We ran rev-vdW-DF2//r2SCAN+rVV10 on the molybdenum (110) surface with a half-monolayer (2×1) oxygen overlayer in threefold hollow sites, after adsorption of 14.3 fluorine atoms per square nanometer (periodic surface cell, 1.12 nm² in area) (remark: a rebuilt layer, which a real surface needn't reach; r2SCAN+rVV10 missed its lab check on level shifts) and found that its work function is 6.73 eV and its ΔΦ relative to the unmodified surface is 1.40 eV.
We ran rev-vdW-DF2 on an adlayer of acac on Ru(0001) (1.59 nm² cell, acac: acetylacetonate) and found that its surface work function at 0.6 adsorbates/nm² is 4.77 eV, its mean Bader partial charge summed over each adsorbate, at 0.6 adsorbates per square nanometer is -1.04 e, its surface work function at 1.3 adsorbates/nm² is 4.42 eV, its mean Bader partial charge summed over each adsorbate, at 1.3 adsorbates per square nanometer is -1.06 e, its surface work function at 1.9 adsorbates/nm² is 4.08 eV and its mean Bader partial charge summed over each adsorbate, at 1.9 adsorbates per square nanometer is -1.10 e.
When Cu(110) + 5.6 Cl/nm² (adsorbed on the bare surface) (periodic surface cell, 0.72 nm² in area) is calculated with rev-vdW-DF2//r2SCAN+rVV10 (remark: r2SCAN+rVV10 missed its lab check on level shifts), the work function is 6.02 eV and the ΔΦ relative to the unmodified surface is 1.29 eV.